{"compound": "Al(C2H5)3I adsorbed on Al-terminated θ-CuAl2(001)", "method": "rev-vdW-DF2", "smallest bond length between C of the adsorbate and Al of the surface [Å]": 2.51, "smallest bond length between I of the adsorbate and Al of the surface [Å]": 2.78, "maximum Al–C bond distance in the adsorbate [Å]": 2.04, "longest intra-adsorbate C-C bond length [Å]": 1.54, "internal Al-I bond length of the adsorbate [Å]": 2.80}